Calculated properties

| Formula | Symmetry | System | Functional | Remark | Result |
|---|---|---|---|---|---|
| Li5NbO5 | C2/m | (110) surface | r2SCAN | on (110), next to Nb and O | r2SCAN E_act for H2_ads dissociation 0.67 eV; r²SCAN barrier height Eb for dissociative chemisorption of gaseous H2 0.56 eV; transition-state (TS) energy for H2 splitting at the r2SCAN level 0.56 eV |
| Ge7Hf10 | P-31m, no. 162 | (3-1-21) face | r2SCAN | - | surface energy σ 1.90 J/m² |
| CdGe6HgIn6O28Sb2 | R-3m, no. 166 | - | r2SCAN | - | enthalpy of formation -1.70 eV/atom |
| Ge3Ni4SiZr4 | P-43m, no. 215 | (100) face, spin-restricted | r²SCAN+rVV10 | may be polar | surface energy σ 2.38 J/m² |